DFT results

According to r²SCAN, the (100) surface of Fe4Pt4Ni (I4/mmm) (16.1 Å film) has a work function of 4.7 eV.